Formula, System, Method, Remark, Initial-state In 1s core-level binding energy shift relative to the In average in the defect-free film [eV], Initial-state indium 1s core-electron binding energy minus that of the same atom without the defect [eV]
amorphous InGaZnO4, "In atom (bonded to 5 O; to 6 O without the defect; 3.04 Å from the defect) at an O vacancy (charge +2; the missing O was bonded to 2 In, 1 Ga and 1 Zn; nearest metals Ga at 2.2 Å, Zn at 2.4 Å, In at 2.4 Å, In at 3.0 Å and Zn at 3.4 Å)", DFT (r2SCAN), "not checked against measurements; a learned potential made the glass; without the cell's charged background, about 0.2 eV higher per unit of positive charge; with the core hole its sign may differ", 0.13, 0.21